Within r²SCAN, a neutral missing Ga atom (v_Ga) (site 1 of 7) in Ga7PSb6 (space group P1) (calculated in a cell of 28 atoms) is found to have a mean radial shift ⟨Δr⟩ of the defect's first neighbours (negative if inward) of -0.211 Å and a maximum displacement of a host atom from its unrelaxed position of 0.309 Å.

BaPdSn3 (space group I4mm) was studied in PBEsol, where its DOS within ~0.2 eV of EF equals 0.343 states/eV per atom.

CaMgFe6O10 (space group Amm2) was studied in PET-OMat-S (machine-learned potential) (remark: doubtful: the cell and its end members may not have kept one structure), where its ΔE_mix vs. Cmcm CaFe3O5 and Cmcm MgFe3O5 equals 5.284 meV/atom.

Within optB88-vdW, a Cl-on-S substitution (Cl_S) (site 1 of 5) in PtS5Se3Sn3 (space group Pm) (1/10 substitution) (remark: doubtful: it includes the strain energy of another functional's geometry) is found to have a substitution energy of -0.49 eV.